First-principles data

C1 Ge1 Si4 in Cm, (010) surface plane, film thickness 5.4 Å / LDA / density of states within about 0.2 eV of the Fermi energy: 0.264 states/eV per atom
I1 Lu1 P1 Tl1, 2D sheet / GGA-PBEsol / unit-cell edge length a: 4.012 Å / distance between the outermost atomic planes: 5.135 Å
palladium monosilicide (PdSi) in P2<sub>1</sub>3 / revPBE / calculated band-gap energy: 0.00 eV; vs experimental value: PdSi (B31, Pnma): band gap 0 eV (a metal, no gap)
LuZrPt2Au2 in Cm / GGA-PBE / average distance from Au to its 10 nearest neighbors: 2.950 Å / average distance from Pt to its 10 nearest neighbors: 2.934 Å